optB86b-vdW run on Ti3VSi4 (Pmmm), +3% biaxial strain in the (010) plane (remark: doubtful: the average over energy may be far from the value at the Fermi level itself, and can even change the other way) finished: density of states within about 0.2 eV of the Fermi level = 0.726 states/eV per atom
PBE run on B20 CrSi, +0.5% uniaxial strain parallel to [111] finished: density of states within about 0.2 eV of the Fermi level = 1.039 states/eV per atom
PBE+D3(BJ) run on NbSnS4 (P3m1, No. 156) finished: density of states within about 0.2 eV of the Fermi level = 0.376 states/eV per atom
PBE run on Ti2CuAl (P4/mmm, No. 123) finished: density of states within about 0.2 eV of the Fermi level = 1.002 states/eV per atom
revPBE run on LaYAu2Bi4 (P4mm, No. 99) finished: density of states within about 0.2 eV of the Fermi level = 0.393 states/eV per atom
PBE run on SnZr3Ge4 (P-43m, No. 215) (remark: doubtful) finished: density of states within about 0.2 eV of the Fermi level = 0.298 states/eV per atom
LDA run on calcite-type FeBO3 (R-3c) (remark: not the ground state) finished: density of states within about 0.2 eV of the Fermi level = 0.381 states/eV per atom, spin polarisation near the Fermi level = -24.95 %, largest spin moment on one atom = 4.175 μB [lab value: ordered moment 4.7 μB (for Fe, 77 K)]
rev-vdW-DF2 run on TaNb2WRu2 (P4mm, No. 99), under biaxial strain of +1.5% in the (110) plane, other dimensions fixed finished: density of states within about 0.2 eV of the Fermi level = 0.891 states/eV per atom
PBEsol run on V3Ru (Fm-3m, No. 225) finished: density of states within about 0.2 eV of the Fermi level = 0.554 states/eV per atom, mean Fermi velocity = 4.964 10⁵ m/s
PBEsol run on ordered BeIr2Ga0.5Al0.5 (R-3m, No. 166), under biaxial strain of +1.6% in the (0001) plane, other dimensions fixed finished: density of states within about 0.2 eV of the Fermi level = 0.278 states/eV per atom, energy relative to the unstrained cell = 10.88 meV/atom, mean in-plane stress, positive in tension = 8.754 GPa
PBEsol run on LaAl2 (Cmmm, No. 65) finished: density of states within about 0.2 eV of the Fermi level = 0.639 states/eV per atom
PBE run on Co2Ni2GeSi3 (Pm), -2% uniaxial strain along [001] finished: density of states within about 0.2 eV of the Fermi level = 0.335 states/eV per atom
PBEsol run on LiIn (Fd-3m, No. 227) finished: density of states within about 0.2 eV of the Fermi level = 0.218 states/eV per atom, mean Fermi velocity = 5.773 10⁵ m/s
PBEsol run on anti-NiAs-type NbN, under biaxial strain of +3% in the (0001) plane, other dimensions fixed finished: density of states within about 0.2 eV of the Fermi level = 0.248 states/eV per atom, mean Fermi velocity = 4.575 10⁵ m/s, energy relative to the unstrained cell = 45.22 meV/atom, mean in-plane stress, positive in tension = 21.89 GPa
PBE run on WSi2 (P6/mmm) finished: density of states within about 0.2 eV of the Fermi level = 0.416 states/eV per atom, mean Fermi velocity = 8.152 10⁵ m/s, energy relative to the P6222 structure = 604.4 meV/atom
revPBE run on Cu2Te (Cmcm, No. 63) finished: density of states within about 0.2 eV of the Fermi level = 0.107 states/eV per atom